Simulation summary

Calculations on gaseous Zr(GeH3)(NMe2)3⁻ (doublet, anion of: tris(dimethylamido)(germyl)zirconium) with ωB97X-D3(BJ) yield a Hirshfeld charge on the Zr atom of 0.44 e, a Hirshfeld charge on the germyl ligand of -0.48 e, a least positive Hirshfeld charge on one dimethylamido ligand of -0.35 e, a most positive Hirshfeld charge on one dimethylamido ligand of -0.29 e, a Hirshfeld spin population on the Zr atom of 0.74 and a Hirshfeld spin population on the germyl ligand of 0.11.